Cs2PaI2Cl4 [I4/mmm] / r2SCAN+rVV10 / spontaneous magnetization: 0.034 T
KDy(SO4)2·H2O [P21/c] / HSE (remark: 4f levels left out) / calculated band gap: 7.6 eV